First-principles data

transition-state theory on r2SCAN-D4//PBE0-D3(BJ) predicts that the gas-phase reaction MoCp(allyl)(CO)2 + H2 → MoCpH(CO)2 + propene (remark: not checked against measurements; oxidative addition wasn't searched) has a log10 of the rate per molecule in s⁻¹ under 100 Pa of the co-reactant (200 °C) of -17.4, a log10 of the rate per molecule in s⁻¹ under 100 Pa of the co-reactant (300 °C) of -13.7 and a log10 of the rate per molecule in s⁻¹ under 100 Pa of the co-reactant (400 °C) of -11.0.
transition-state theory on CCSD(T)//PBE0-D3(BJ) predicts that the gas-phase reaction MoI4 + NH3 → MoI3(NH2) + HI (remark: not checked against measurements; the barrier from the reactants' complex may be much higher) has a log10 of the rate per molecule in s⁻¹ under 100 Pa of the co-reactant (200 °C) of -5.2, a log10 of the rate per molecule in s⁻¹ under 100 Pa of the co-reactant (300 °C) of -3.7 and a log10 of the rate per molecule in s⁻¹ under 100 Pa of the co-reactant (400 °C) of -2.6.
transition-state theory on CCSD(T)//PBE0-D3(BJ) predicts that the gas-phase reaction TaBr5 + H2 → TaHBr4 + HBr (remark: not checked against measurements) has a log10 of the rate per molecule in s⁻¹ under 100 Pa of the co-reactant (200 °C) of -8.2, a log10 of the rate per molecule in s⁻¹ under 100 Pa of the co-reactant (300 °C) of -6.2 and a log10 of the rate per molecule in s⁻¹ under 100 Pa of the co-reactant (400 °C) of -4.7.
transition-state theory on ωB97M-V//PBE0-D3(BJ) predicts that the gas-phase reaction Sc(OMe)3 + NH3 → Sc(NH2)(OMe)2 + MeOH (remark: not checked against measurements; the saddle lies below the separated products; the reactants first form a complex; the barrier from the reactants' complex may be much higher) has a log10 of the rate per molecule in s⁻¹ under 100 Pa of the co-reactant (200 °C) of -0.2, a log10 of the rate per molecule in s⁻¹ under 100 Pa of the co-reactant (300 °C) of 1.3 and a log10 of the rate per molecule in s⁻¹ under 100 Pa of the co-reactant (400 °C) of 2.3.
transition-state theory on CCSD(T)//PBE0-D3(BJ) predicts that the gas-phase reaction RuF5 + SiH4 → RuHF4 + SiH3F (remark: not checked against measurements; the reactants first form a complex; oxidative addition wasn't searched) has a log10 of the rate per molecule in s⁻¹ under 100 Pa of the co-reactant (400 °C) of 6.8.
transition-state theory on ωB97M(2)//PBE0-D3(BJ) gives the gas-phase reaction Ir(MeCp)(chd) + H2O → Ir(OH)(chd) + MeCpH (chd: 1,3-cyclohexadiene) (remark: not checked against measurements; the saddle lies below the separated products; the barrier from the reactants' complex may be much higher) a log10 of the rate per molecule in s⁻¹ under 100 Pa of the co-reactant (200 °C) of -16.7, a log10 of the rate per molecule in s⁻¹ under 100 Pa of the co-reactant (300 °C) of -13.4 and a log10 of the rate per molecule in s⁻¹ under 100 Pa of the co-reactant (400 °C) of -11.1.
transition-state theory on r2SCAN-D4//PBE0-D3(BJ) predicts that the gas-phase reaction AlI3 + H2O → AlI2(OH) + HI (remark: not checked against measurements; the saddle lies below the separated products; the reactants first form a complex; the barrier from the reactants' complex may be much higher) has a log10 of the rate per molecule in s⁻¹ under 100 Pa of the co-reactant (200 °C) of 4.8, a log10 of the rate per molecule in s⁻¹ under 100 Pa of the co-reactant (300 °C) of 4.6 and a log10 of the rate per molecule in s⁻¹ under 100 Pa of the co-reactant (400 °C) of 4.5.
transition-state theory on ωB97M-V//PBE0-D3(BJ) predicts that the gas-phase reaction WCl4 + SiH4 → WHCl3 + SiH3Cl (remark: not checked against measurements; oxidative addition wasn't searched) has a log10 of the rate per molecule in s⁻¹ under 100 Pa of the co-reactant (200 °C) of -5.5, a log10 of the rate per molecule in s⁻¹ under 100 Pa of the co-reactant (300 °C) of -3.9 and a log10 of the rate per molecule in s⁻¹ under 100 Pa of the co-reactant (400 °C) of -2.8.
transition-state theory on r2SCAN-D4//PBE0-D3(BJ) predicts that the gas-phase reaction Sn(hmds)2 + HF → SnF(hmds) + SiMe3(NHSiMe3) (hmds: bis(trimethylsilyl)amido) (remark: not checked against measurements; the reactants first form a complex; the barrier from the reactants' complex may be much higher; at the collision or kT/h limit) has a log10 of the rate per molecule in s⁻¹ under 100 Pa of the co-reactant (200 °C) of 6.9.
transition-state theory on ωB97M(2)//PBE0-D3(BJ) gives the gas-phase reaction Ge(OMe)4 + H2S → Ge(OMe)3(SH) + MeOH (remark: not checked against measurements; the barrier from the reactants' complex may be much higher) a log10 of the rate per molecule in s⁻¹ under 100 Pa of the co-reactant (200 °C) of -6.6, a log10 of the rate per molecule in s⁻¹ under 100 Pa of the co-reactant (300 °C) of -5.0 and a log10 of the rate per molecule in s⁻¹ under 100 Pa of the co-reactant (400 °C) of -3.9.
transition-state theory on ωB97M(2)//PBE0-D3(BJ) gives the gas-phase reaction ZnBr2 + H2S → ZnBr(SH) + HBr (remark: not checked against measurements; the saddle lies below the separated products; the barrier from the reactants' complex may be much higher) a log10 of the rate per molecule in s⁻¹ under 100 Pa of the co-reactant (200 °C) of -1.9, a log10 of the rate per molecule in s⁻¹ under 100 Pa of the co-reactant (300 °C) of -0.9 and a log10 of the rate per molecule in s⁻¹ under 100 Pa of the co-reactant (400 °C) of -0.2.
transition-state theory on ωB97M(2)//PBE0-D3(BJ) predicts that the gas-phase reaction P(OtBu)3 + H2O → P(OH)(OtBu)2 + tBuOH (remark: not checked against measurements; the barrier from the reactants' complex may be much higher) has a log10 of the rate per molecule in s⁻¹ under 100 Pa of the co-reactant (200 °C) of -17.7, a log10 of the rate per molecule in s⁻¹ under 100 Pa of the co-reactant (300 °C) of -14.3 and a log10 of the rate per molecule in s⁻¹ under 100 Pa of the co-reactant (400 °C) of -11.8.